amorphous gallium zinc oxide with an atomic Ga:Zn ratio of 5:1, Ga atom (bonded to 5 O; to 6 O without the defect; 3.93 Å from the defect) at an O vacancy (charge 0; the missing O was bonded to 1 Ga and 2 Zn; nearest metals Ga at 1.5 Å, Zn at 1.6 Å, Zn at 2.5 Å, Ga at 3.2 Å and Ga at 3.5 Å) by HSE06 on r2SCAN geometries (remark: such values missed their lab check; a learned potential made the glass) → ⁷¹Ga quadrupole coupling constant (C_Q) -21.7 MHz
saddle point for the gas-phase SnH₂(CH₃)₂ + SiH₄ → SnH₃(CH₃) + SiH₃CH₃ ligand-exchange reaction, S = 0 pathway by ωB97X-D3(BJ) → d(Si–C) of the forming bond 2.22 Å, Mayer bond order between the bond-forming Si and C atoms 0.57
interstitial H near the a-La₂O₃/a-SiO₂ interface, 1.6 Å from interface 2 in a-La₂O₃, coordinated by 1 La and 1 O in the +1 charge state and by 4 La in the -1 charge state by HSE06 (remark: one site in one model; a metastable level; includes a wider rearrangement of the stack; the H stays a proton, with its electrons on the stack's own atoms; not converged with the cell's size; its depth differs with its charge; this method missed its lab check; includes rebonding) → vertical CTL (-1 → 0) referenced to the VBM of a-La₂O₃ -0.35 eV, energy gained by relaxing the defect in charge state 0 from the geometry of charge state -1 2.59 eV, mass-weighted displacement ΔQ between charge states 0 and -1 22.1 amu^½ Å
amorphous In-Ga-Zn-O (In:Ga:Zn = 2:3:1), O atom (bonded to 2 Ga and 1 Zn; 2.69 Å from the defect) at an O vacancy holding one H (charge -1; as H on metal; the missing O was bonded to 2 In and 1 Ga; nearest metals In at 1.6 Å, Ga at 2.4 Å, In at 2.4 Å, Ga at 2.8 Å and Zn at 3.1 Å) by LAK on r2SCAN geometries (remark: such values missed their lab check; a learned potential made the glass; metals trap two of the electrons, and in HSE06 such forms are almost never as stable as charge +1) → ¹⁷O QCC (C_Q) 5.24 MHz
SiO₂/Si(001) (model 2), Si atom (bonded to 1 H at 1.50 Å, 2 O at 1.64 Å and 1 Si at 2.28 Å; bonded to the added H; 0.5 Å into the amorphous SiO2 from the interface) at interstitial H (charge 0; spin moment 1 μB; 0.1 Å into the Si from the interface) in a stack by PBEsol ΔSCF on HSE06 geometries (remark: atoms' shifts narrowly missed their lab check; one small model of the interface; the mean of any spin-split line; the frozen core made Si's shifts 12% too large in test molecules) → ΔEB(Si 2p) relative to the same atom in the defect-free system -0.12 eV
cubic gallium monophosphide, niobium dopant on a gallium site (Nb_Ga), total spin moment of 1 μB in the +1 charge state and 2 μB in the 0 charge state by r2SCAN + one-dimensional multiphonon theory with HSE06 coupling (remark: other routes probably dominate; such values missed their lab check badly, and real capture can be far faster) → hole-capture cross section of the 0 charge state at 300 K, direct multiphonon process 6.7e-19 cm²
amorphous gallium zinc oxide with an atomic Ga:Zn ratio of 2:1, O atom (bonded to 2 Ga and 1 Zn at 1.87 to 2.00 Å), defect-free, melt-quenched sample 5 by r2SCAN with semicore states (remark: such values missed their lab check; a learned potential made the glass) → ¹⁷O QCC (C_Q) 2.81 MHz
bilayer of H-MoSTe (S-Mo-Te from the bottom) in AbA CaC stacking, stacking listed bottom to top, anions in uppercase by HSE06 on r2SCAN+rVV10 geometries (remark: not checked against measurements; rough, as the gap is nearly or fully closed) → vacuum-aligned VBM at Γ (upper-side vacuum) -3.293 eV, share of the VBM partial charge density in layer 1 from the bottom 98 %, share of the VBM partial charge density in layer 2 from the bottom 2 %, CBM energy at the K point referenced to the top-surface vacuum level -3.234 eV, layer 1 character of the conduction-band minimum (bottom layer = 1) 0.00 %, layer 2 character of the conduction-band minimum (bottom layer = 1) 100 %